Simulation summary

* Ge1 Sn7 Te8 [Cm, #8]: r2SCAN+rVV10 (remark: doubtful: it includes the strain energy of another functional's geometry) ΔH_mix relative to SnTe (Pnma) and GeTe (Pnma) 5.165 meV/atom